Calculations on trigonal La3YLu2O9 [P3m1] (+1.5% uniaxial deformation along [0001]) with GGA-PBEsol yield an energy relative to the unstrained cell of 0.935 meV/atom and a uniaxial stress, positive in tension of 1.583 GPa.
Calculations on tetragonal Sr2Rh2GeSi [P4mm] ((001)-plane biaxial strain: -3%) with PET-OMat-S (machine-learned potential) yield an energy relative to the unstrained cell of 16.68 meV/atom and a mean in-plane stress, positive in tension of -3.508 GPa.
Calculations on cubic Nb3W5 [Im-3m] ((001)-plane biaxial strain: -1.2%) with PET-OMat-S (machine-learned potential) yield an energy relative to the unstrained cell of 6.243 meV/atom and a mean in-plane stress, positive in tension of -5.009 GPa.
With GFN1-xTB (tight binding), we obtain for cubic CuAg7 [Fm-3m] ((100)-plane biaxial strain: +1%) an energy relative to the unstrained cell of 1.250 meV/atom and a mean in-plane stress, positive in tension of 1.155 GPa.
Calculations on rhombohedral Pb3CdSe2Te2 [R-3m] ((11-20)-plane biaxial strain: -1.5%) with GFN1-xTB (tight binding) yield an energy relative to the unstrained cell of 3.882 meV/atom and a mean in-plane stress, positive in tension of -1.520 GPa.
Calculations on orthorhombic LiAgAl2Sn2Se8 [Imm2] (+1% uniaxial deformation along [001]) with PET-OMat-S (machine-learned potential) yield an energy relative to the unstrained cell of 0.216 meV/atom and a uniaxial stress, positive in tension of 0.283 GPa.
Calculations on In4PbGe3Te4 [Pm] (+0.75% biaxial strain in the (001) plane) with rVV10 yield an energy relative to the unstrained cell of 0.829 meV/atom and a mean in-plane stress, positive in tension of 0.502 GPa.
With PET-OMat-S (machine-learned potential), we obtain for hexagonal Ba3As2Sb [P-62m] ((10-10)-plane biaxial strain: -1.2%) an energy relative to the unstrained cell of 1.346 meV/atom and a mean in-plane stress, positive in tension of -0.476 GPa.
Calculations on rhombohedral Cs3K2AgSb2 [R-3m] ((10-10)-plane biaxial strain: -2.4%) with MACE-MPA-0 (machine-learned potential) yield an energy relative to the unstrained cell of 5.754 meV/atom and a mean in-plane stress, positive in tension of -0.936 GPa.
With GFN1-xTB (tight binding), we obtain for anti-rutile dititanium nitride ((110)-plane biaxial strain: +2.4%) an energy relative to the unstrained cell of 8.521 meV/atom and a mean in-plane stress, positive in tension of 4.378 GPa.
With MACE-MPA-0+D3(BJ) (machine-learned potential), we obtain for orthorhombic WSnO4 [Pnna] (+1.2% shear, axes [010] and [001]) an energy relative to the unstrained cell of 0.259 meV/atom and a shear stress of 0.484 GPa.
With rev-vdW-DF2, we obtain for tetragonal RbLiSe [P4/nmm] ([100] axis strained by +2.4%, remaining dimensions unchanged) an energy relative to the unstrained cell of 2.098 meV/atom and a uniaxial stress, positive in tension of 1.013 GPa.